At the PBEsol on rescaled r²SCAN geometries level, a free-standing 0.49 nm thick (100) film of orthorhombic Ni2Si [#62] (12 atomic planes, both surfaces truncated at the Ni plane 0.63 Å above the next Ni plane, current in the [001] direction at 300 K) (remark: not checked against measurements) shows a ballistic conductance per width (Fermi level shifted by -0.2 eV) of 5.18 G₀/nm, a ballistic conductance per width (Fermi level shifted by -0.1 eV) of 4.31 G₀/nm, a ballistic conductance per width (Fermi level shifted by +0.1 eV) of 4.31 G₀/nm and a ballistic conductance per width (Fermi level shifted by +0.2 eV) of 4.31 G₀/nm.
According to PBEsol on rescaled r²SCAN geometries, a free-standing 0.75 nm thick (111) film of Mo3Al [Pm-3n] (11 atomic layers, both faces Al-terminated, 300 K, current along [10-1]) (remark: not checked against measurements) has a ballistic conductance per width (Fermi level shifted by -0.2 eV) of 2.43 G₀/nm, a ballistic conductance per width (Fermi level shifted by -0.1 eV) of 2.07 G₀/nm, a ballistic conductance per width (Fermi level shifted by +0.1 eV) of 3.47 G₀/nm and a ballistic conductance per width (Fermi level shifted by +0.2 eV) of 2.59 G₀/nm.
According to PBEsol on rescaled r²SCAN geometries, a free-standing 2.98 nm thick (0001) film of hexagonal WC [#187] (21-atomic-layer slab, W termination on both surfaces, 300 K, current ∥ [1-100]) (remark: not checked against measurements) has a ballistic conductance per width of 13.1 G₀/nm, a ballistic conductance per cross-sectional area of 0.341 ×10¹⁵ S/m², a ratio to the bulk's ballistic conductance per area of 1.13 and a ratio to the bulk's conductivity (at the same constant relaxation time) of 1.10.
At the RPBE on rescaled r²SCAN geometries level, a free-standing 1.81 nm thick (111) film of cubic Ta [#229] (thickness 19 ML, temperature 300 K, current direction [1-21]) (remark: not checked against measurements; functionals differ widely on its moments) shows a ballistic conductance per width (Fermi level shifted by -0.2 eV) of 18.2 G₀/nm, a ballistic conductance per width (Fermi level shifted by -0.1 eV) of 16.6 G₀/nm, a ballistic conductance per width (Fermi level shifted by +0.1 eV) of 14.9 G₀/nm and a ballistic conductance per width (Fermi level shifted by +0.2 eV) of 13.7 G₀/nm.
According to PBEsol on rescaled r²SCAN geometries, a free-standing 1.1 nm thick (111) film of cubic Rh [#225] (thickness 5 ML, temperature 300 K, current direction [1-21]) (remark: not checked against measurements; functionals differ widely on its moments) has a ballistic conductance per width of 26.2 G₀/nm, a ballistic conductance per cross-sectional area of 1.86 ×10¹⁵ S/m², a ratio to the bulk's ballistic conductance per area of 0.801 and a ratio to the bulk's conductivity (at the same constant relaxation time) of 0.669.
At the PBEsol + non-self-consistent spin-orbit coupling on rescaled r²SCAN geometries level, a free-standing 0.84 nm thick (10-10) film of hexagonal MoP [#187] (6 atomic layers thick, different top and bottom surfaces, ordered adsorption of F (9.7 atoms/nm²) on the P-terminated top only, conduction along [1-210] at 300 K) (remark: not checked against measurements) shows a ballistic conductance per width (Fermi level shifted by -0.2 eV) of 6.77 G₀/nm, a ballistic conductance per width (Fermi level shifted by -0.1 eV) of 6.97 G₀/nm, a ballistic conductance per width (Fermi level shifted by +0.1 eV) of 7.90 G₀/nm and a ballistic conductance per width (Fermi level shifted by +0.2 eV) of 6.97 G₀/nm.
According to RPBE on rescaled r²SCAN geometries, a free-standing 1.11 nm thick (100) film of W [Im-3m] (7 atomic layers, 300 K, current along [001]) (remark: not checked against measurements; the relaxation wasn't fully converged; functionals differ widely on its moments) has a ballistic conductance per width (Fermi level shifted by -0.2 eV) of 10.8 G₀/nm, a ballistic conductance per width (Fermi level shifted by -0.1 eV) of 11.9 G₀/nm, a ballistic conductance per width (Fermi level shifted by +0.1 eV) of 14.3 G₀/nm and a ballistic conductance per width (Fermi level shifted by +0.2 eV) of 14.2 G₀/nm.
At the RPBE on rescaled r²SCAN geometries level, a free-standing 0.63 nm thick (100) film of cubic Mo [#229] (4 atomic layers thick, top surface covered by an ordered hydrogen overlayer at 10.1 atoms nm⁻², T = 300 K, current ∥ [001]) (remark: not checked against measurements) shows a ballistic conductance per width of 9.02 G₀/nm, a ballistic conductance per cross-sectional area of 1.10 ×10¹⁵ S/m², a ratio to the bulk's ballistic conductance per area of 0.883 and a ratio to the bulk's conductivity (at the same constant relaxation time) of 0.523.
According to DFT (r2SCAN), a free-standing 1.84 nm thick (010) film of NiSi [Pnma] (11 atomic layers, with 3.5 F atoms/nm² adsorbed in an ordered layer on the top face, 300 K, current along [100]) (remark: not checked against measurements) has a ballistic conductance per width of 12.8 G₀/nm, a ballistic conductance per cross-sectional area of 0.539 ×10¹⁵ S/m², a ratio to the bulk's ballistic conductance per area of 0.833, a ratio to the bulk's conductivity (at the same constant relaxation time) of 0.595 and a ratio to the clean film's ballistic conductance (along the same crystal direction) of 0.884.
At the PBEsol on rescaled r²SCAN geometries level, a free-standing 1.7 nm thick (001) film of orthorhombic TiSi2 [#70] (short axis a, long axis c, 8 layers of atoms, ordered F adsorption on the top surface only, areal density 5.1 at./nm², temperature 300 K, transport direction [1-10]) (remark: not checked against measurements) shows a ballistic conductance per width (Fermi level shifted by -0.2 eV) of 10.8 G₀/nm, a ballistic conductance per width (Fermi level shifted by -0.1 eV) of 9.84 G₀/nm, a ballistic conductance per width (Fermi level shifted by +0.1 eV) of 9.37 G₀/nm and a ballistic conductance per width (Fermi level shifted by +0.2 eV) of 9.64 G₀/nm.
According to PBEsol on rescaled r²SCAN geometries, a free-standing 2.95 nm thick (110) film of cubic RuAl [#221] (14 atomic layers thick, top surface covered by an ordered oxygen overlayer at 7.9 atoms nm⁻², T = 300 K, current ∥ [001]) (remark: not checked against measurements; functionals differ widely on its moments) has a ballistic conductance per width (Fermi level shifted by -0.2 eV) of 46.1 G₀/nm, a ballistic conductance per width (Fermi level shifted by -0.1 eV) of 46.6 G₀/nm, a ballistic conductance per width (Fermi level shifted by +0.1 eV) of 42.3 G₀/nm and a ballistic conductance per width (Fermi level shifted by +0.2 eV) of 39.5 G₀/nm.
According to RPBE on rescaled r²SCAN geometries, a free-standing 0.63 nm thick (110) film of RhAl [Pm-3m] (3 atomic layers, with 8 N atoms/nm² adsorbed in an ordered layer on the top face, 300 K, current along [1-10]) (remark: not checked against measurements; functionals differ widely on its moments) has a ballistic conductance per width (Fermi level shifted by -0.2 eV) of 5.62 G₀/nm, a ballistic conductance per width (Fermi level shifted by -0.1 eV) of 5.26 G₀/nm, a ballistic conductance per width (Fermi level shifted by +0.1 eV) of 3.85 G₀/nm and a ballistic conductance per width (Fermi level shifted by +0.2 eV) of 2.86 G₀/nm.
According to DFT (r2SCAN), a free-standing 0.71 nm thick (10-10) film of Os [P63/mmc] (6 atomic layers, both faces Os-terminated and cut 0.79 Å above the next layer, 300 K, current along [0001]) (remark: not checked against measurements; magnetic here, unlike the bulk, perhaps spuriously; functionals differ widely on its moments) has a ballistic conductance per width of 11.5 G₀/nm, a ballistic conductance per cross-sectional area of 1.25 ×10¹⁵ S/m², a ratio to the bulk's ballistic conductance per area of 0.871, a ratio to the bulk's conductivity (at the same constant relaxation time) of 0.456 and a share of the ballistic conductance in the majority spin channel of 51 %.
According to DFT (r2SCAN), a free-standing 1.84 nm thick (111) film of cubic CoSi2 [#225] (18 atomic layers, Si termination top and bottom, bulk-truncated d12(Si–Co) = 0.77 Å, ordered N adatoms (8.2 nm⁻²) on the top face only, 300 K, I ∥ [10-1]) (remark: not checked against measurements; the adsorbed layer is unstable against desorbing as molecules) has a ballistic conductance per width (Fermi level shifted by -0.2 eV) of 16.5 G₀/nm, a ballistic conductance per width (Fermi level shifted by -0.1 eV) of 15.5 G₀/nm, a ballistic conductance per width (Fermi level shifted by +0.1 eV) of 14.8 G₀/nm and a ballistic conductance per width (Fermi level shifted by +0.2 eV) of 13.7 G₀/nm.
At the DFT (r2SCAN) level, a free-standing 0.93 nm thick (111) film of cubic NiSi2 [#225] (9 atomic layers thick, terminated on each side by Si 0.78 Å above the next Ni plane before relaxation, current in the [1-21] direction at 300 K) (remark: not checked against measurements) shows a ballistic conductance per width (Fermi level shifted by -0.2 eV) of 5.29 G₀/nm, a ballistic conductance per width (Fermi level shifted by -0.1 eV) of 5.46 G₀/nm, a ballistic conductance per width (Fermi level shifted by +0.1 eV) of 8.04 G₀/nm and a ballistic conductance per width (Fermi level shifted by +0.2 eV) of 9.16 G₀/nm.
According to RPBE on rescaled r²SCAN geometries, a free-standing 3.03 nm thick (110) film of cubic Al3Sc [#221] (21-atomic-layer slab, Al termination on both surfaces, 300 K, current ∥ [001]) (remark: not checked against measurements) has a ballistic conductance per width (Fermi level shifted by -0.2 eV) of 20.9 G₀/nm, a ballistic conductance per width (Fermi level shifted by -0.1 eV) of 21.8 G₀/nm, a ballistic conductance per width (Fermi level shifted by +0.1 eV) of 18.1 G₀/nm and a ballistic conductance per width (Fermi level shifted by +0.2 eV) of 18.0 G₀/nm.
According to PBEsol on rescaled r²SCAN geometries, a free-standing 1.91 nm thick (111) film of Au [Fm-3m] (8 atomic layers, 300 K, current along [1-21]) (remark: not checked against measurements) has a ballistic conductance per width (Fermi level shifted by -0.2 eV) of 20.3 G₀/nm, a ballistic conductance per width (Fermi level shifted by -0.1 eV) of 20.7 G₀/nm, a ballistic conductance per width (Fermi level shifted by +0.1 eV) of 21.3 G₀/nm and a ballistic conductance per width (Fermi level shifted by +0.2 eV) of 21.5 G₀/nm.
According to PBEsol on rescaled r²SCAN geometries, a free-standing 1.15 nm thick (111) film of cubic Al [#225] (5 atomic layers thick, top surface covered by an ordered chlorine overlayer at 7.3 atoms nm⁻², T = 300 K, current ∥ [10-1]) (remark: not checked against measurements; the adsorbed atoms are so close that they probably repel and overlap) has a ballistic conductance per width (Fermi level shifted by -0.2 eV) of 13.9 G₀/nm, a ballistic conductance per width (Fermi level shifted by -0.1 eV) of 13.1 G₀/nm, a ballistic conductance per width (Fermi level shifted by +0.1 eV) of 14.9 G₀/nm and a ballistic conductance per width (Fermi level shifted by +0.2 eV) of 14.5 G₀/nm.
At the RPBE on rescaled r²SCAN geometries level, a free-standing 0.75 nm thick (001) film of orthorhombic TiSi [#62] ([010] transport at 300 K, slab of 12 atomic layers, each face cut at a mixed Si–Ti layer 1.13 Å above the next such layer) (remark: not checked against measurements; very sensitive to the Fermi level) shows a ballistic conductance per width (Fermi level shifted by -0.2 eV) of 5.58 G₀/nm, a ballistic conductance per width (Fermi level shifted by -0.1 eV) of 4.62 G₀/nm, a ballistic conductance per width (Fermi level shifted by +0.1 eV) of 2.85 G₀/nm and a ballistic conductance per width (Fermi level shifted by +0.2 eV) of 3.31 G₀/nm.
According to PBEsol + non-self-consistent spin-orbit coupling on rescaled r²SCAN geometries, a free-standing 1.08 nm thick (010) film of orthorhombic PtSi [#62] (thickness 6 ML, temperature 300 K, current direction [100]) (remark: not checked against measurements) has a ballistic conductance per width of 5.67 G₀/nm, a ballistic conductance per cross-sectional area of 0.407 ×10¹⁵ S/m², a ratio to the bulk's ballistic conductance per area of 0.903 and a ratio to the bulk's conductivity (at the same constant relaxation time) of 0.528.
According to DFT (r2SCAN), a free-standing 0.46 nm thick (100) film of cubic ZrN [#225] (thickness 2 ML, temperature 300 K, current direction [001]) (remark: not checked against measurements) has a ballistic conductance per width of 7.42 G₀/nm, a ballistic conductance per cross-sectional area of 1.25 ×10¹⁵ S/m², a ratio to the bulk's ballistic conductance per area of 1.19 and a ratio to the bulk's conductivity (at the same constant relaxation time) of 0.940.
At the PBEsol on rescaled r²SCAN geometries level, a free-standing 1.82 nm thick (110) film of cubic NiAl [#221] (thickness 9 ML, temperature 300 K, current direction [001]) (remark: not checked against measurements) shows a ballistic conductance per width (Fermi level shifted by -0.2 eV) of 23.6 G₀/nm, a ballistic conductance per width (Fermi level shifted by -0.1 eV) of 23.3 G₀/nm, a ballistic conductance per width (Fermi level shifted by +0.1 eV) of 22.3 G₀/nm and a ballistic conductance per width (Fermi level shifted by +0.2 eV) of 21.7 G₀/nm.
According to PBEsol + non-self-consistent spin-orbit coupling on rescaled r²SCAN geometries, a free-standing 0.64 nm thick (110) film of cubic IrAl [#221] (3 atomic layers thick, top surface covered by an ordered chlorine overlayer at 7.9 atoms nm⁻², T = 300 K, current ∥ [001]) (remark: not checked against measurements; the adsorbed atoms are so close that they probably repel and overlap) has a ballistic conductance per width (Fermi level shifted by -0.2 eV) of 6.99 G₀/nm, a ballistic conductance per width (Fermi level shifted by -0.1 eV) of 7.39 G₀/nm, a ballistic conductance per width (Fermi level shifted by +0.1 eV) of 6.45 G₀/nm and a ballistic conductance per width (Fermi level shifted by +0.2 eV) of 6.16 G₀/nm.
At the RPBE on rescaled r²SCAN geometries level, a free-standing 0.35 nm thick (10-10) film of hexagonal VSi2 [#180] (5 atomic planes, both surfaces truncated at the Si plane 0.64 Å above the next Si plane, current in the [0001] direction at 300 K) (remark: not checked against measurements; functionals differ widely on its moments) shows a ballistic conductance per width of 3.27 G₀/nm, a ballistic conductance per cross-sectional area of 0.719 ×10¹⁵ S/m², a ratio to the bulk's ballistic conductance per area of 1.74, a ratio to the bulk's conductivity (at the same constant relaxation time) of 2.34 and a share of the ballistic conductance in the majority spin channel of 49 %.
At the PBEsol + non-self-consistent spin-orbit coupling on rescaled r²SCAN geometries level, a free-standing 1.18 nm thick (001) film of tetragonal NbAs [#109] (non-symmetric slab, 8 layers of atoms, niobium-terminated upper face decorated with ordered chlorine adatoms (8.3 nm⁻²), at 300 K, current parallel to the less resistive <100> axis in the film plane) (remark: not checked against measurements) shows a ballistic conductance per width (Fermi level shifted by -0.2 eV) of 8.52 G₀/nm, a ballistic conductance per width (Fermi level shifted by -0.1 eV) of 8.44 G₀/nm, a ballistic conductance per width (Fermi level shifted by +0.1 eV) of 5.73 G₀/nm and a ballistic conductance per width (Fermi level shifted by +0.2 eV) of 3.64 G₀/nm.
According to PBEsol on rescaled r²SCAN geometries, a free-standing 0.27 nm thick (11-20) film of hexagonal Ru [#194] (thickness 2 ML, temperature 300 K, current direction [1-100]) (remark: not checked against measurements; functionals differ widely on its moments) has a ballistic conductance per width of 4.77 G₀/nm, a ballistic conductance per cross-sectional area of 1.37 ×10¹⁵ S/m², a ratio to the bulk's ballistic conductance per area of 0.968 and a ratio to the bulk's conductivity (at the same constant relaxation time) of 0.337.
At the RPBE on rescaled r²SCAN geometries level, a free-standing 0.77 nm thick (100) film of cubic Ir [#225] (thickness 4 ML, temperature 300 K, current direction [001]) (remark: not checked against measurements) shows a ballistic conductance per width (Fermi level shifted by -0.2 eV) of 19.9 G₀/nm, a ballistic conductance per width (Fermi level shifted by -0.1 eV) of 22.1 G₀/nm, a ballistic conductance per width (Fermi level shifted by +0.1 eV) of 20.8 G₀/nm and a ballistic conductance per width (Fermi level shifted by +0.2 eV) of 18.0 G₀/nm.
At the PBEsol + non-self-consistent spin-orbit coupling on rescaled r²SCAN geometries level, a free-standing 0.45 nm thick (110) film of tetragonal WSi2 [#139] (thickness 2 ML, temperature 300 K, current direction [1-10]) (remark: not checked against measurements) shows a ballistic conductance per width of 3.38 G₀/nm, a ballistic conductance per cross-sectional area of 0.577 ×10¹⁵ S/m², a ratio to the bulk's ballistic conductance per area of 4.37 and a ratio to the bulk's conductivity (at the same constant relaxation time) of 1.83.
According to RPBE on rescaled r²SCAN geometries, a free-standing 0.67 nm thick (111) film of cubic Nb [#229] (thickness 7 ML, temperature 300 K, current direction [10-1]) (remark: not checked against measurements; functionals differ widely on its moments) has a ballistic conductance per width of 5.93 G₀/nm, a ballistic conductance per cross-sectional area of 0.680 ×10¹⁵ S/m², a ratio to the bulk's ballistic conductance per area of 0.371 and a ratio to the bulk's conductivity (at the same constant relaxation time) of 0.210.
At the DFT (r2SCAN) level, a free-standing 0.69 nm thick (100) film of tetragonal TaAs [#109] (thickness 4 ML, temperature 300 K, current direction [010]) (remark: not checked against measurements; very sensitive to the Fermi level) shows a ballistic conductance per width of 0.915 G₀/nm, a ballistic conductance per cross-sectional area of 0.103 ×10¹⁵ S/m², a ratio to the bulk's ballistic conductance per area of 2.52 and a ratio to the bulk's conductivity (at the same constant relaxation time) of 1.00.
At the RPBE on rescaled PBEsol geometries level, a free-standing 0.43 nm thick (10-10) film of hexagonal Co [#194] (4 atomic layers, both surfaces Co-terminated and cleaved 0.71 Å above the next layer, T = 300 K, transport along [0001]) (remark: not checked against measurements) shows a ballistic conductance per width (Fermi level shifted by -0.2 eV) of 5.78 G₀/nm, a ballistic conductance per width (Fermi level shifted by -0.1 eV) of 5.76 G₀/nm, a ballistic conductance per width (Fermi level shifted by +0.1 eV) of 7.57 G₀/nm and a ballistic conductance per width (Fermi level shifted by +0.2 eV) of 7.84 G₀/nm.
At the PBEsol + non-self-consistent spin-orbit coupling on rescaled r²SCAN geometries level, a free-standing 1.23 nm thick (100) film of Ag [Fm-3m] (6 atomic layers, 300 K, current along [001]) (remark: not checked against measurements) shows a ballistic conductance per width (Fermi level shifted by -0.2 eV) of 12.5 G₀/nm, a ballistic conductance per width (Fermi level shifted by -0.1 eV) of 12.5 G₀/nm, a ballistic conductance per width (Fermi level shifted by +0.1 eV) of 13.0 G₀/nm and a ballistic conductance per width (Fermi level shifted by +0.2 eV) of 13.3 G₀/nm.